DFT results

compound & space group & functional & result \\
\hline
LaYCrN4 & P21/m & r2SCAN meta-GGA & elastic shear modulus 34.8 GPa; elastic modulus 94.4 GPa; transverse contraction ratio 0.36; D_calc 5.52 g/cm3; bulk modulus 101 GPa; universal elastic anisotropy (A_U) 6.7 \\
In3RhSc3Si2 & P-62m, no. 189 & r2SCAN meta-GGA & In-site V_zz -12.3 ×10²¹ V/m²; η of the EFG at In 0.43; size of the In NMR quadrupolar coupling C_Q 230 MHz; frequency of the uppermost In NQR line 37.8 MHz; Si-site V_zz -2.54 ×10²¹ V/m²; η of the EFG at Si 0.00 \\
IrSc3O7 & C2221, no. 20 & r2SCAN meta-GGA & conduction-band density-of-states effective mass 5.7 m_0; N_c at 300 K 3.4e+20 cm^-3; energy difference from the first conduction band to the next with the same spin 0.00 eV; hole effective mass 3.4 m_0; hole DOS mass m_dh 4.8 m_0; effective density of states for holes at T = 300 K 2.6e+20 cm^-3 \\
CrO(OH) (chromium(III) oxyhydroxide) & Pmn21, no. 31 & r2SCAN+U & size of the H NMR quadrupolar coupling C_Q 0.125 MHz; frequency of the uppermost H NQR line 0.097 MHz \\